Compound	Symmetry	System	Theory	N(E) within ~0.2 eV of E$_{F}$ [states/eV per atom]
Ta2Si	I4/mcm	(101) surface, 9.7 Å film	PBE	0.798
SnSiGe$_{2}$	P3m1, no. 156	-	PBE	0.080